Simulation summary

aqueous Nb-O scission with HF2⁻ as the etching species (NbO(OH)2-ONbO(OH)2 cluster for Nb2O5), explicit solvation by 3 further H2O, 1 mol dm⁻³ etchant, mechanism in which the metal first coordinates the new ligand; ωB97M-V/SMD//B3LYP-D4 (remark: this method missed its lab check; the metal has fewer neighbors than in many solids, so may react far more easily than its film; the metal may hold too few waters; ωB97M-V's barriers on metals are below measured ones; forms with a further bridge, which can be much lower, were left out); ΔE‡_elec(gas) contribution to ΔG‡ (25 °C): -11.7 kJ mol⁻¹; solvation contribution to the Gibbs free energy of activation (implicit solvent, 25 °C): 65.5 kJ mol⁻¹; zero-point energy contribution to the Gibbs free energy of activation at 25 °C: -6.7 kJ mol⁻¹; ΔH‡_thermal (25 °C, excl. ZPE): -1.0 kJ mol⁻¹; −TΔS contribution to ΔG‡ at 25 °C: 0.4 kJ mol⁻¹
the aqueous cleavage of the Ge-S bond of GeH2(OH)-SGeH3 (a cluster model of GeS2) by HCl, 3 further explicit waters, etchant at 1 mol/L, its parts already together, direct path with no adduct; ωB97M-V/SMD//B3LYP-D4 (remark: this method missed its lab check); ΔE‡_elec(gas) contribution to ΔG‡ (25 °C): -29.2 kJ mol⁻¹; solvation contribution to the Gibbs free energy of activation (implicit solvent, 25 °C): 54.2 kJ mol⁻¹; zero-point energy contribution to the Gibbs free energy of activation at 25 °C: -8.4 kJ mol⁻¹; ΔH‡_thermal (25 °C, excl. ZPE): 5.5 kJ mol⁻¹; −TΔS contribution to ΔG‡ at 25 °C: 39.1 kJ mol⁻¹
Si–O scission (cluster: Si(OSiH3)(CH3)2-OSiH3, model for: low-k OSG, etchant: HF, solvent: water), 3 added explicit waters, c(etchant) = 1 mol/L, along the associative path; ωB97M-V/SMD//B3LYP-D4 (remark: this method missed its lab check); ΔE‡_elec(gas) contribution to ΔG‡ (25 °C): 71.4 kJ mol⁻¹; solvation contribution to the Gibbs free energy of activation (implicit solvent, 25 °C): -44.4 kJ mol⁻¹; zero-point energy contribution to the Gibbs free energy of activation at 25 °C: 4.0 kJ mol⁻¹; ΔH‡_thermal (25 °C, excl. ZPE): -3.7 kJ mol⁻¹; −TΔS contribution to ΔG‡ at 25 °C: 62.2 kJ mol⁻¹
F⁻-induced B–O bond scission in the B2O3 model cluster B(OH)2-OB(OH)2 in water, 3 added explicit waters, c(etchant) = 1 mol/L, along the associative path; ωB97M-V/SMD//B3LYP-D4 (remark: this method missed its lab check); ΔE‡_elec(gas) contribution to ΔG‡ (25 °C): -62.7 kJ mol⁻¹; solvation contribution to the Gibbs free energy of activation (implicit solvent, 25 °C): 64.3 kJ mol⁻¹; zero-point energy contribution to the Gibbs free energy of activation at 25 °C: 8.4 kJ mol⁻¹; ΔH‡_thermal (25 °C, excl. ZPE): -3.0 kJ mol⁻¹; −TΔS contribution to ΔG‡ at 25 °C: 60.8 kJ mol⁻¹
aqueous cleavage of the Si-O bond of Si(OH)2-O in the ring Si(OH)2O(SiH2O)3 (a cluster model of SiO2) by HF, 3 added explicit waters, c(etchant) = 1 mol/L, along the associative path; ωB97M-V/SMD//B3LYP-D4 (remark: this method missed its lab check); ΔE‡_elec(gas) contribution to ΔG‡ (25 °C): 4.4 kJ mol⁻¹; solvation contribution to the Gibbs free energy of activation (implicit solvent, 25 °C): -16.4 kJ mol⁻¹; zero-point energy contribution to the Gibbs free energy of activation at 25 °C: 9.2 kJ mol⁻¹; ΔH‡_thermal (25 °C, excl. ZPE): -2.9 kJ mol⁻¹; −TΔS contribution to ΔG‡ at 25 °C: 61.2 kJ mol⁻¹
reaction of HBr with GaCl2(H2O)–PH2 (model compound for GaP) that cleaves the Ga–P linkage in aqueous solution, via initial addition of the incoming ligand to the metal, 1 M etchant as a preformed complex, 3 added explicit waters; ωB97M-V/SMD//B3LYP-D4 (remark: this method missed its lab check; the metal has fewer neighbors than in many solids, so may react far more easily than its film; the metal may hold too few waters; ωB97M-V's barriers on metals are below measured ones); ΔE‡_elec(gas) contribution to ΔG‡ (25 °C): -93.5 kJ mol⁻¹; solvation contribution to the Gibbs free energy of activation (implicit solvent, 25 °C): 90.5 kJ mol⁻¹; zero-point energy contribution to the Gibbs free energy of activation at 25 °C: -6.4 kJ mol⁻¹; ΔH‡_thermal (25 °C, excl. ZPE): 1.7 kJ mol⁻¹; −TΔS contribution to ΔG‡ at 25 °C: 50.7 kJ mol⁻¹
the aqueous cleavage of the Si-F bond of SiF3-F by NH3, 3 further explicit waters, etchant at 1 mol/L, associative path; ωB97M-V/SMD//B3LYP-D4 (remark: this method missed its lab check); ΔE‡_elec(gas) contribution to ΔG‡ (25 °C): 60.3 kJ mol⁻¹; solvation contribution to the Gibbs free energy of activation (implicit solvent, 25 °C): 13.0 kJ mol⁻¹; zero-point energy contribution to the Gibbs free energy of activation at 25 °C: -3.3 kJ mol⁻¹; ΔH‡_thermal (25 °C, excl. ZPE): -5.2 kJ mol⁻¹; −TΔS contribution to ΔG‡ at 25 °C: 10.9 kJ mol⁻¹
the aqueous cleavage of the Si-Si bond of SiH2(SiH3)-SiH3 (a cluster model of silicon) by water, 3 further explicit waters, in pure water, direct path with no adduct; ωB97M-V/SMD//B3LYP-D4 (remark: this method missed its lab check); ΔE‡_elec(gas) contribution to ΔG‡ (25 °C): 163.9 kJ mol⁻¹; solvation contribution to the Gibbs free energy of activation (implicit solvent, 25 °C): -67.2 kJ mol⁻¹; zero-point energy contribution to the Gibbs free energy of activation at 25 °C: -8.1 kJ mol⁻¹; ΔH‡_thermal (25 °C, excl. ZPE): -0.9 kJ mol⁻¹; −TΔS contribution to ΔG‡ at 25 °C: 43.0 kJ mol⁻¹
aqueous B-N scission with OH⁻ as the etching species (B(OH)2-NHSiH3 cluster for SiBN), 3 added explicit waters, c(etchant) = 1 mol/L, along the associative path; ωB97M-V/SMD//B3LYP-D4 (remark: this method missed its lab check); ΔE‡_elec(gas) contribution to ΔG‡ (25 °C): -59.5 kJ mol⁻¹; solvation contribution to the Gibbs free energy of activation (implicit solvent, 25 °C): 55.9 kJ mol⁻¹; zero-point energy contribution to the Gibbs free energy of activation at 25 °C: 6.1 kJ mol⁻¹; ΔH‡_thermal (25 °C, excl. ZPE): -2.8 kJ mol⁻¹; −TΔS contribution to ΔG‡ at 25 °C: 58.3 kJ mol⁻¹
oxidative attack of CH3C(O)OOH on the Si–H bond of the SiGe model cluster SiH(GeH3)F-H in aqueous solution, multistep oxidation in 1 M etchant with 3 extra explicit solvent waters; ωB97M-V/SMD//B3LYP-D4 (remark: this method missed its lab check); ΔE‡_elec(gas) contribution to ΔG‡ (25 °C): 72.0 kJ mol⁻¹; solvation contribution to the Gibbs free energy of activation (implicit solvent, 25 °C): -30.2 kJ mol⁻¹; zero-point energy contribution to the Gibbs free energy of activation at 25 °C: -1.1 kJ mol⁻¹; ΔH‡_thermal (25 °C, excl. ZPE): 0.6 kJ mol⁻¹; −TΔS contribution to ΔG‡ at 25 °C: 49.2 kJ mol⁻¹
aqueous cleavage of the Si-O bond of SiF3-OSO2OH (a cluster model of SiO2 in sulfuric acid) by H3PO4, 3 added explicit waters, c(etchant) = 1 mol/L, along the associative path; ωB97M-V/SMD//B3LYP-D4 (remark: this method missed its lab check); ΔE‡_elec(gas) contribution to ΔG‡ (25 °C): 48.8 kJ mol⁻¹; solvation contribution to the Gibbs free energy of activation (implicit solvent, 25 °C): 4.0 kJ mol⁻¹; zero-point energy contribution to the Gibbs free energy of activation at 25 °C: -12.8 kJ mol⁻¹; ΔH‡_thermal (25 °C, excl. ZPE): 2.0 kJ mol⁻¹; −TΔS contribution to ΔG‡ at 25 °C: -4.7 kJ mol⁻¹
the aqueous cleavage of the Si-N bond of Si(NHSiH3)2(NH2)-NHSiH3 (a cluster model of silicon nitride) by HF, 3 further explicit waters, etchant at 1 mol/L, associative path; ωB97M-V/SMD//B3LYP-D4 (remark: this method missed its lab check; probably overstates the barrier, as another protonated group would leave first; ωB97M-V's Si-N barriers are far below those from measured etch rates); ΔE‡_elec(gas) contribution to ΔG‡ (25 °C): 63.1 kJ mol⁻¹; solvation contribution to the Gibbs free energy of activation (implicit solvent, 25 °C): 17.4 kJ mol⁻¹; zero-point energy contribution to the Gibbs free energy of activation at 25 °C: -12.2 kJ mol⁻¹; ΔH‡_thermal (25 °C, excl. ZPE): -3.0 kJ mol⁻¹; −TΔS contribution to ΔG‡ at 25 °C: 5.7 kJ mol⁻¹